Q: What does BEEF-vdW on rescaled rev-vdW-DF2 geometries give for atomic sulfur on Mo(100) (S at its most stable site, 1.3 atoms/nm²) (remark: the same calculation in rev-vdW-DF2 missed its lab check on pure metals)?
A: The energy of adsorption per S atom from H2S gas with release of H2 gas (negative for an exothermic process) is -3.22 eV.

Task: estimate the r2SCAN+rVV10 on rescaled rev-vdW-DF2 geometries result for the surface-bound Si atom on the Al-terminated Al3Ti(110) slab (Si at its most stable site, 1.4 atoms/nm²) (remark: the same calculation in rev-vdW-DF2 missed its lab check on pure metals; metastable, as a structure with a displaced host atom lies lower).
Answer: Si adsorption energy relative to bulk Si, negative when exothermic -0.01 eV

Q: What does RPBE on rescaled rev-vdW-DF2 geometries give for the N adatom on the mixed Si/Ti-terminated TiSi(210) surface (axes b < c < a, 1.0 N atoms/nm², most stable site) (remark: the same calculation in rev-vdW-DF2 missed its lab check on pure metals)?
A: The nitrogen adsorption energy ΔE_ads referenced to NH3(g) − 3/2 H2(g) (negative values are exothermic) is 0.03 eV.

Task: estimate the rev-vdW-DF2 result for the surface-bound Cl atom on the Si-terminated NbSi2(10-12) slab (Cl at its most stable site, 1.0 atoms/nm²) (remark: this method missed its lab check on pure metals; a host atom moved far off its site).
Answer: Cl adsorption energy relative to gas-phase HCl − ½ H2, negative when exothermic -1.44 eV